Calculated properties

Within HSE06+D3(BJ), a P dopant on a S site (P_S) in In3 S1 Se2 [No. 12] (on 1 of 6 sublattice sites) is found to have a computed HOMO-LUMO gap of 0.000 eV.

Within optPBE-vdW, a Ge dopant on a P site (Ge_P) (next to 1 Ga and 3 In) in As5 Ga2 In5 P2 [No. 8] (on 1 of 6 sublattice sites) is found to have a computed HOMO-LUMO gap of 0.000 eV.